At the HSE06 on r²SCAN geometries level, an Mo atom dissolved interstitially in amorphous TiSi$_{2}$O$_{6}$ (q = +1, midgap Fermi level, mean over the most stable site in each supercell) (remark: not checked against measurements; a learned potential made the glass) shows a solution energy relative to a free Mo atom of -3.84 eV.
At the r²SCAN level, interstitial B in Ru2Al3 in I4/mmm (most stable site, B next to 2 Al and 4 Ru, B taken from α-rhombohedral B) (remark: not checked against measurements) shows a heat of solution without zero-point correction of 1.01 eV.
According to optB86b-vdW on r²SCAN geometries, Al-site Nb in titanium trialuminide in I4/mmm, No. 139 (lowest-energy inequivalent site) (remark: not checked against measurements) has a Nb impurity formation energy, referenced to bulk Nb and bulk Al of 0.60 eV.
According to RPBE on r²SCAN geometries, interstitial Ta in hafnium diboride in P6/mmm, No. 191 (remark: not checked against measurements; may not be converged with the cell's size; it pushes an atom of B off its site) has a solution energy of Ta relative to bulk Ta of 13.91 eV.
According to RPBE on r²SCAN geometries, In on Al's site in Mo3Al in Pm-3n (rich limits set by the pure elements or spontaneous vacancies, ignoring other compounds) (remark: not checked against measurements) has a defect formation energy of dissolved In, Mo-rich chemical potentials, bulk In reference of 0.90 eV and a defect formation energy of dissolved In, Al-rich chemical potentials, bulk In reference of 1.82 eV.
According to r²SCAN, Y on Al's site in Ni2Al3 in P-3m1 (the lowest of the inequivalent sites, rich limits set by the pure elements or spontaneous vacancies, ignoring other compounds) (remark: not checked against measurements) has a defect formation energy of dissolved Y, Ni-rich chemical potentials, bulk Y reference of 0.78 eV and a defect formation energy of dissolved Y, Al-rich chemical potentials, bulk Y reference of 1.84 eV.
According to r²SCAN, interstitial Sc in Ta$_{4}$N$_{5}$ in I4/m, No. 87 (remark: not checked against measurements) has a solution energy of Sc relative to bulk Sc of -1.65 eV.
According to optB86b-vdW on r²SCAN geometries, Si-site vanadium in trinickel silicide in Pm$\bar{3}$m, No. 221 (remark: not checked against measurements) has a V impurity formation energy, referenced to bulk V and bulk Si of 0.86 eV.
At the r²SCAN on r²SCAN+rVV10 geometries level, one N2 molecule in a-GeSe$_{2}$ (lowest-energy interstitial site of one cell, centre 3.5 Å from the nearest pristine host atom, shortest contact with the host N···Se 3.53 Å) (remark: not checked against measurements; a learned potential made the glass) shows a gas insertion energy E$_{ins}$ (w.r.t. the free gas, negative for binding) of -0.03 eV.
According to PBEsol on r²SCAN geometries, N-site Zn in dititanium nitride in P4$_{2}$/mnm, No. 136 (remark: not checked against measurements) has a solution energy of Zn relative to bulk Zn and N$_{2}$ of 7.60 eV.
At the RPBE on r²SCAN geometries level, substitutional Sb in hafnium metal in P6$_{3}$/mmc, No. 194 (remark: not checked against measurements) shows a solution energy of Sb relative to bulk Sb of -0.74 eV.
At the r²SCAN+rVV10 on rescaled r²SCAN geometries level, the V_Si–P complex in tantalum disilicide in P6$_{2}$22, No. 180 (5 Ta and 7 Si around P, counting Si vacancy formation relative to pure Si, P supplied by PH$_{3}$ with loss of H$_{2}$) (remark: not checked against measurements) shows a heat of solution without zero-point correction of -0.10 eV and an energy of dissolution (r2SCAN ZPVE included) of -0.29 eV.
According to PBEsol on r²SCAN geometries, N-site Au in Ti$_{2}$CN in I4$_{1}$/amd, No. 141 (atomically ordered alloy) (remark: not checked against measurements) has a solution energy of Au relative to bulk Au and N$_{2}$ of 7.48 eV.
At the RPBE on rescaled r²SCAN geometries level, the V_O–Ar complex in iridium(IV) oxide in P4$_{2}$/mnm, No. 136 (Ar with 3 Ir and 6 O neighbors, including vacancy formation, chemical potentials from gaseous Ar and pure O) (remark: not checked against measurements) shows a heat of solution without zero-point correction of 8.40 eV and an energy of dissolution (r2SCAN ZPVE included) of 8.46 eV.
According to PBEsol on r²SCAN geometries, an Ni atom dissolved interstitially in amorphous La$_{2}$O$_{3}$ (q = +1, midgap Fermi level, mean over the most stable site in each supercell) (remark: not checked against measurements; a learned potential made the glass; the glass settled further in some cells) has a solution energy referenced to bulk Ni of 0.78 eV and a solution energy relative to a free Ni atom of -4.68 eV.
At the PBEsol on rescaled r²SCAN geometries level, interstitial N in cobalt monosilicide in P2$_{1}$3, No. 198 (ground-state configuration, N adjacent to 2 Si and 3 Co, N$_{2}$ gas as the N reservoir) (remark: not checked against measurements) shows a heat of solution without zero-point correction of 2.72 eV and an energy of dissolution (r2SCAN ZPVE included) of 2.77 eV.
At the r²SCAN level, Ru-site La in ruthenium monosilicide in Pm$\bar{3}$m, No. 221 (remark: not checked against measurements) shows a La impurity formation energy, referenced to bulk La and bulk Ru of 6.50 eV.
At the r²SCAN level, Si-site Zr in titanium carbosilicide in P6$_{3}$/mmc, No. 194 (remark: not checked against measurements) shows a Zr impurity formation energy, referenced to bulk Zr and bulk Si of 1.45 eV.
According to r²SCAN+rVV10 on rescaled r²SCAN geometries, interstitial C in zirconium in P6$_{3}$/mmc, No. 194 (lowest-energy site, C coordinated by 6 Zr, C from CH$_{4}$ with H$_{2}$ released) (remark: the same calculation in r2SCAN missed its lab check on heats of solution) has a heat of solution without zero-point correction of -0.74 eV and an energy of dissolution (r2SCAN ZPVE included) of -1.31 eV.
According to PBE0-D3(BJ) on r²SCAN+rVV10 geometries, one Ar atom in a-Sc$_{2}$O$_{3}$ (lowest-energy interstitial site of one cell, centre 2.06 Å from the nearest pristine host atom, shortest contact with the host Ar···O 2.53 Å) (remark: not checked against measurements; a learned potential made the glass; bonds of the glass change) has a gas insertion energy E$_{ins}$ (w.r.t. the free gas, negative for binding) of 2.41 eV.
According to optB86b-vdW on r²SCAN geometries, Ni-site Nb in nickel monosilicide in Pnma, No. 62 (remark: not checked against measurements) has a Nb impurity formation energy, referenced to bulk Nb and bulk Ni of 1.82 eV.
At the optB86b-vdW on r²SCAN geometries level, Be on Si's site in ZrSi2 in Cmcm (the lowest of the inequivalent sites, rich limits set by the pure elements or spontaneous vacancies, ignoring other compounds) (remark: not checked against measurements) shows a defect formation energy of dissolved Be, Zr-rich chemical potentials, bulk Be reference of -0.93 eV and a defect formation energy of dissolved Be, Si-rich chemical potentials, bulk Be reference of 0.08 eV.
At the r²SCAN level, Al-site In in OsAl in Pm$\bar{3}$m, No. 221 (remark: not checked against measurements) shows an In impurity formation energy, referenced to bulk In and bulk Al of 2.61 eV.
At the optB86b-vdW on r²SCAN geometries level, Ir on W's site in WN in Pm-3m (remark: not checked against measurements) shows an Ir impurity formation energy, referenced to bulk Ir and bulk W of 2.21 eV.